RuH(PF₃)₂ adsorbed on the Al/Ru termination of RuAl(110) was studied in rev-vdW-DF2 (remark: some starts fell apart, so it may be short-lived), where its d_Ru–H of the adsorbed species equals 1.69 Å.